[r2SCAN+rVV10] C26H30Co2N16O6 in P-1, #2: average Bader volume per Co atom = 9.2 Å3, average Bader volume per C atom = 9.5 Å3, average Bader volume per O atom = 16.2 Å3, average Bader volume per N atom = 13.4 Å3, average Bader volume per H atom = 6.0 Å3
[r2SCAN+rVV10] K2NpSnBr8 in P2/m, #10: nearest-neighbour Np–Br distance = 2.75 Å, nearest-neighbour Sn–Br distance = 2.84 Å, nearest-neighbour K–Br distance = 3.13 Å
[HSE06+SOC] hexagonal antiperovskite Ba3BiN, mobile electrons: Seebeck coefficient at 300 K and a carrier concentration of 1e+18 cm⁻³ = -418 μV/K, Seebeck coefficient at 300 K and a carrier concentration of 1e+19 cm⁻³ = -240 μV/K, Seebeck coefficient at 300 K and a carrier concentration of 1e+20 cm⁻³ = -111 μV/K, Seebeck coefficient at 300 K and a carrier concentration of 1e+21 cm⁻³ = -52 μV/K
[r2SCAN+SOC] VFePdPt in I-4m2, #119: local orbital moment on Pd for spin quantisation along the a axis = 0.005 μB, local orbital moment on Pt for spin quantisation along the a axis = 0.091 μB
[r²SCAN] LiCeZr2N4 in Cmcm, #63: electric field gradient Vzz at Li = -0.03 ×10²¹ V/m², electric field gradient Vzz at Zr = -2.90 ×10²¹ V/m², asymmetry parameter η of the Zr EFG tensor = 0.69, abs(CQ) for Zr = 12.3 MHz, highest ν_NQR(Zr) = 3.43 MHz
[r²SCAN] Ni3Pt2 in R-3m, #166: bare Drude plasma energy = 6.61 eV, smallest principal value of unscreened ħω_p = 4.72 eV, plasmonic figure of merit −ε′/ε″ at 633 nm = 0.86, absorptance averaged over the solar spectrum in the opaque limit = 25 %, daylight transmission at 10 nm thickness = 20 %, energy width ΔE of the hyperbolic window = 0.00 eV
[r2SCAN+SOC] ScFe3Rh4 in P4/mmm, #123: MAE per unit volume = -0.13 MJ/m³, magnetocrystalline anisotropy energy = -0.031 meV per magnetic atom
[r²SCAN] Mn2IrS4 in P4_122, #91: electric field gradient Vzz at Ir = -6.11 ×10²¹ V/m², asymmetry parameter η of the Ir EFG tensor = 0.39, abs(CQ) for Ir = 121 MHz, highest ν_NQR(Ir) = 61.8 MHz
[r²SCAN] Bi2IrO6 in P4_2/mnm, #136, Mössbauer hyperfine parameters of 193Ir: δ(Ir) relative to metallic Ir = -0.03 mm/s, quadrupole splitting ΔEQ of Ir = 2.69 mm/s, electric field gradient Vzz at Ir = 17.4 ×10²¹ V/m², asymmetry parameter η of the Ir EFG tensor = 0.10
[r²SCAN] TiIr3B4 in P63/m: abs(CQ) for Ir = 219 MHz, highest ν_NQR(Ir) = 125 MHz
[r²SCAN] Mg3AuZn2 in Cmmm, #65, Mössbauer hyperfine parameters of 197Au: quadrupole splitting ΔEQ of Au = 0.27 mm/s, electric field gradient Vzz at Au = 2.49 ×10²¹ V/m², asymmetry parameter η of the Au EFG tensor = 0.50
[r2SCAN+rVV10] SrAuSb in P-6m2, #187: abs(CQ) for Au = 511 MHz, highest ν_NQR(Au) = 255 MHz
[r2SCAN+SOC] AcCr4Se8 in R-3m: MAE per unit volume = -2.18 MJ/m³, magnetocrystalline anisotropy energy = -1.1 meV per magnetic atom
[r2SCAN+rVV10 shifted to the HSE06 gap] C6N3S2F8 in P-1: refractive index at 589 nm = 1.31
[r2SCAN+SOC] LaNb7O12 in P21/c, holes (remark: The undoped crystal's own electrons and holes change the coefficient by 10 μV/K or more up to 10¹⁹ per cm³ at 600 K and up to 10²⁰ at 900 K, and the second set's often at heavier doping and lower temperature too. Those values hang on the gap, and on giving electrons and holes the same relaxation time. r2SCAN usually makes a gap too narrow): Seebeck coefficient at 300 K and a carrier concentration of 1e+21 cm⁻³ = 46 μV/K
[r²SCAN] La2Ag3AuGa4 in P-4m2, #115, Mössbauer hyperfine parameters of 197Au: quadrupole splitting ΔEQ of Au = -0.55 mm/s, electric field gradient Vzz at Au = -5.18 ×10²¹ V/m², asymmetry parameter η of the Au EFG tensor = 0.00
[HSE] TiS2 in R-3m, #166, sulfur self-interstitial: charge-state transition level (0/2+) referenced to the VBM = 0.39 eV, charge-state transition level (0/2+) under the CBM = 0.26 eV
[r²SCAN] Cs4RbAu2H in C2/m, #12: abs(CQ) for Au = 67.2 MHz, highest ν_NQR(Au) = 33.7 MHz
[HSE] Sr2Sn in Pnma, #62, tin-site boron: charge-state transition level (−/0) referenced to the VBM = 0.43 eV, charge-state transition level (−/0) under the CBM = 0.16 eV
[HSE06+SOC] ScTaCo2Sb2 in Pmn2_1, #31: intrinsic thermopower at 600 K = 47 μV/K
[r2SCAN+SOC] TiCoPdSn in F-43m, #216: Ti orbital magnetic moment (spin quantization axis along [1 −1 1]) = 0.014 μB, Ti orbital magnetic moment (spin quantization axis along [110]) = 0.000 μB
[HSE06+SOC] Zn5SeS4 in P3m1, electrons: Seebeck coefficient at 600 K and a carrier concentration of 1e+18 cm⁻³ = -368 μV/K, Seebeck coefficient at 600 K and a carrier concentration of 1e+19 cm⁻³ = -180 μV/K, Seebeck coefficient at 600 K and a carrier concentration of 1e+20 cm⁻³ = -60 μV/K
[r2SCAN+SOC] Cr2PdPt9 in P4/mmm, #123: orbital moment of Pd for c-axis magnetisation = 0.002 μB, local orbital moment on Pd for spin quantisation along the a axis = -0.004 μB
[r2SCAN with HSE06 band edges] β-RbNdMo2O8, molybdenum on the neodymium site: ZPL energy for electron capture by the +2 charge state = 3.02 eV, Franck–Condon shift for electron capture at charge +2 = 1.00 eV, mean phonon energy ħω for electron capture at q = +2 = 69 meV, classical activation energy for non-radiative electron capture by a centre of charge +2 = 1.02 eV, vertical emission energy for radiative electron capture by the +2 state = 2.02 eV, emission FWHM at 300 K for electron capture in charge state +2 = 0.66 eV
[r²SCAN] Ca3Sm2UP6 in C2/m, #12 (remark: 4f levels left out): formation energy E_f calculated with spin–orbit coupling (SOC) = -1.491 eV per atom
[r²SCAN] Au2SnBi in R-3m, #166, Mössbauer hyperfine parameters of 197Au: quadrupole splitting ΔEQ of Au = 0.05 mm/s, electric field gradient Vzz at Au = 0.44 ×10²¹ V/m², asymmetry parameter η of the Au EFG tensor = 0.00
[r2SCAN+SOC] Mn2CuAl3 in P4/mmm: orbital moment of Mn for c-axis magnetisation = 0.017 μB, local orbital moment on Mn for spin quantisation along the a axis = 0.013 μB
[r²SCAN] CsIrTeO6 in Imma, #74: abs(CQ) for Ir = 620 MHz, highest ν_NQR(Ir) = 317 MHz
[r2SCAN+rVV10 with HSE06 band edges] bilayer with HfSe2 on top of BiTeI: conduction band offset (top layer relative to the bottom layer) = 0.578 eV
[r2SCAN+rVV10 with HSE06 band edges] GeSe(001)/PoO2(110) interface (remark: this method missed its lab check): conduction band offset (film relative to the substrate) = 0.85 eV
[r²SCAN] TaCoIr in C2/m, #12, Mössbauer hyperfine parameters of 193Ir: quadrupole splitting ΔEQ of Ir = -1.25 mm/s, electric field gradient Vzz at Ir = -7.82 ×10²¹ V/m², asymmetry parameter η of the Ir EFG tensor = 0.48
[r2SCAN with HSE06 band edges] Pb2ZrTiO6 in R3m, #160, iron in an interstitial position, at the defect's most favorable μ limit (remark: further charges may be stable): defect formation energy at mid-gap = 1.41 eV